ruthenium aluminide (Pm-3m), Li diffusion via vacancies, replacing ruthenium, with a ruthenium-site vacancy as its partner by PBEsol on r2SCAN geometries (remark: the same calculation in r2SCAN missed its lab check; an upper bound) => Q at fixed vacancy concentration 2.18 eV